4H SiC(101̄0) covered by Nb₂C(100) by r2SCAN+rVV10 (remark: this method failed a lab check: work of separation) → work of separation 3.82 J/m²
Pb(001) on TiSi2(001) (C49 structure) by r2SCAN+rVV10 → work of separation 1.21 J/m², work of adhesion (at most twice the metal's surface energy) 0.93 J/m², contact angle 0 degrees, spacing 2.31 Å
Dy₂O₃(110) covered by Mg(101̄0) by r2SCAN+rVV10 (remark: this method failed a lab check: work of separation) → work of separation 1.29 J/m²
Zr-terminated SrZrO₃(101) (orthorhombic perovskite structure)/Ir(111) interface by r2SCAN+rVV10 (remark: this method failed a lab check: a work of adhesion's change between two substrates) → work of separation 1.53 J/m², work of adhesion (at most twice the metal's surface energy) 1.53 J/m², contact angle 118 degrees
R3m GeTe(11-20) on P-31m CaSb2O6(10-11) by r2SCAN+rVV10 → work of separation 0.51 J/m², shortest distance across 1.81 Å, interface dipole -0.73 eV
Y₂SiO₅(101̄) covered by hexagonal CdS(101̄0) by r2SCAN+rVV10 → work of separation 0.73 J/m², shortest distance across 2.20 Å, interface dipole 0.36 eV
P4/nmm ZrS(001) on Pm-3m TiRe(100) by r2SCAN+rVV10 → work of separation 2.71 J/m², shortest distance across 2.26 Å, contact potential -1.14 eV
I4/mmm WSi2(001) on Im-3m Cr(100) by r2SCAN+rVV10 → work of separation 3.85 J/m², shortest distance across 2.32 Å, contact potential 0.78 eV